Calculated properties

Formula, Symmetry, Case, Theory, Result
monoclinic K2TaNbO6, Cm, -, r2SCAN+D3(BJ)-ATM, conduction-band effective mass 0.62 mₑ
hexagonal SrPtNi4, P-6m2, -, r²SCAN, mean atomic volume 15.3 Å³/atom
Tl3GaAlSb5, Imm2, -, GGA-PBEsol, mean atomic volume 33.4 Å³/atom
tetragonal ScMn2Al4, I4/mmm, using the ScMn2Ga4 cell parameters, HISS, calculated energy band gap 0.00 eV